DFT results

| compound | symmetry | case | functional | remark | result |
|---|---|---|---|---|---|
| AgAuAl2O4 | P-6m2 | neutral Ag-on-Al antisite, 32-atom cell, from the pure elements | HSE06 | doubtful: it includes the strain energy of another functional's geometry | E_f 10.2 eV |
| Ag2GeS2Te (010) surface | Imm2 | 11.9 Å slab | vdW-DF2 | doubtful: it includes the strain energy of another functional's geometry | surface formation energy 0.3 J/m2 |
| Co2CuAl3 | P4/mmm | (110) surface, 10.0 Å film | SOGGA | - | net spin moment 0.1 μ_B/atom |
| Mg2Nb2O7 | C2/m | (110) surface, 5.2 Å film | PBEsol | - | computed minimum direct band gap 3.658 eV |
| TaVPd6 intermetallic | P4/mmm | tantalum-site zirconium, 1 out of 4 | WC | doubtful: the average over energy may be far from the value at the Fermi level itself, and can even change the other way | spin polarisation in the vicinity of the Fermi level 82.09 % |
| potassium iron silver fluoride KFeAgF6 | C2 | neutral fluorine vacancy (site 2 of 3), calculated in a cell of 27 atoms | HSE06 | - | average outward breathing displacement of the defect's nearest neighbours 0.239 angstrom; largest host-atom relaxation distance 0.716 angstrom |
| Cs2NiBrCl5 | I4mm | - | r2SCAN | - | median photon energy of the optical transitions 3.842 eV |
| BaNaBO3 | C2/m | neutral barium vacancy, calculated in a cell of 48 atoms | rMS-RPBEl | - | total spin magnetic moment of the cell 2 μB; largest atomic spin magnetic moment 0.174 μB |
| PdFe2CoNi intermetallic | P4mm | - | PBEsol | - | cell volume per atom 12 Å3/atom |
| pyrite-type SiN2 (001) surface | - | 8.9 Å slab | TASK | - | computed minimum direct band gap 4.837 eV |
| lanthanum palladium silver silicide La2Pd4AgSi3 | P-4m2 | silicon-site antimony (4-fold site), 1 out of 12 | r2SCAN+SOC | - | energy of substitution -0.7 eV |
| AlPtNi12Cu2 intermetallic | I4/mmm | - | MACE-MPA-0 (machine-learned potential) | - | isotropic aggregate VS 2.931 km s⁻¹; ΘD (elastic) 432.5 K |
| matlockite-type GdOCl | - | - | PBEsol+D3(BJ)+U | - | largest atomic spin magnetic moment 6.851 μB |
| Ga5N2P2As (100) surface | Imm2 | 5.5 Å slab | r2SCAN | - | computed minimum direct band gap 0.445 eV |
| Ga2AlCd3As3Se3 | Cm | - | r2SCAN | - | isotropic aggregate VS 2.333 km s⁻¹; ΘD (elastic) 263.6 K |
| CuIn2Sn2 | C2/c | - | r2SCAN | - | density of states within about 0.2 eV of the Fermi energy 0.371 states/eV per atom |